At the r2SCAN level, Zn₂SiO₄(213̄1) (R3̄, no. 148) (outermost layer Zn, subsurface Zn and 3 O) shows a calculated surface electronic gap of 2.86 eV.
According to r2SCAN, the (100) surface of YZr2F11 (Ibam) (ending in F (out of ZrF) over 2 F, Zr (out of ZrF) and 2 F) has a calculated surface electronic gap of 5.74 eV.
According to r2SCAN, the (210) surface of ZnBe3Te4 (P-43m) (ending in half a plane of Be over Te) has a calculated surface electronic gap of 1.79 eV.
At the r2SCAN level, Sc₂GeO₅(110) (C2/c, no. 15) (outermost layer O, subsurface Ge) shows a calculated surface electronic gap of 4.45 eV.